DFT results

| crystal | space group | system | method | remark | result |
|---|---|---|---|---|---|
| Li2TaNbO6 | R3 | - | DFT-PBEsol | - | hole effective mass (harmonic mean over directions) 2.086 m_0 |
| Sr3SiSe | P3m1 | at 4 GPa | PBE+D3(BJ) | doubtful | hole effective mass (harmonic mean over directions) 0.345 m_0 |
| orthorhombic HfTi2GeO8 | Imm2 | fixed HfSn2GeO8 cell | DFT-PBE | - | hole effective mass (harmonic mean over directions) 2.163 m_0 |
| Sr3HfZr2O9 | Cmmm | - | DFT-r2SCAN | doubtful | hole effective mass (harmonic mean over directions) 1.267 m_0 |
| KInClBr | P4mm | - | DFT-PBE | - | hole effective mass (harmonic mean over directions) 1.127 m_0 |
| monoclinic yttrium sesquichloride | C2/m | (001)-plane biaxial strain: +2.4% | AM05 | doubtful | hole effective mass (harmonic mean over directions) 3.038 m_0 |
| alpha-quartz silica | - | - | DFT-PBE | doubtful | hole effective mass (harmonic mean over directions) 3.631 m_0 |
| rhombohedral PbB2SnO6 | R-3 | - | DFT-PBE | - | hole effective mass (harmonic mean over directions) 1.868 m_0 |
| rhombohedral GeZnSi2O6 | R3 | - | DFT-PBEsol | - | hole effective mass (harmonic mean over directions) 1.323 m_0 |
| tetragonal BST50 | I4mm | - | GLLB-SC | doubtful | hole effective mass (harmonic mean over directions) 1.376 m_0 |
| cubic titanium orthosilicate | F-43m | - | LAK | doubtful | hole effective mass (harmonic mean over directions) 1.657 m_0 |
| rhombohedral LiCuFBr | R3m | - | DFT-PBE | doubtful | hole effective mass (harmonic mean over directions) 1.239 m_0 |
| wurtzite magnesium telluride | P6_3mc | (0001)-plane biaxial strain: +1.5% | DFT-PBEsol | - | hole effective mass (harmonic mean over directions) 0.386 m_0 |
| Be3CoO4 | I-42m | - | DFT-r2SCAN | - | hole effective mass (harmonic mean over directions) 6.287 m_0; maximum atom-resolved spin moment 2.353 Bohr magnetons |
| orthorhombic ZrSi2O6 | C222 | (001)-plane biaxial strain: -1.2% | DFT-PBEsol | doubtful | hole effective mass (harmonic mean over directions) 1.932 m_0 |
| tetragonal SrCaTi2O6 | P4mm | (001)-plane biaxial strain: +3.6% | DFT (LDA) | doubtful | hole effective mass (harmonic mean over directions) 1.202 m_0 |